- thermal atomic layer deposition of NiSi on the Ni/Si-terminated NiSi(010) surface (axes b < a < c) using Ni(PF3)4 followed by Si2H6, doses: 10 Pa for 2 s then 100 Pa for 10 s, with 5 s purges: a mean-field microkinetic model on RPBE//rev-vdW-DF2 (worse than guessing on published processes) (remark: this model missed its lab check; may include a sideways shift of the top layer, which this method favours; no growth of NiSi; that may be false, as this functional puts deposition too far uphill) net Ni growth per cycle (100 °C) 0.00 atoms/nm², net Si growth per cycle (100 °C) 0.00 atoms/nm², net Ni growth per cycle (200 °C) 0.00 atoms/nm², net Si growth per cycle (200 °C) 0.00 atoms/nm², net Ni growth per cycle (300 °C) 0.00 atoms/nm², net Si growth per cycle (300 °C) 0.00 atoms/nm²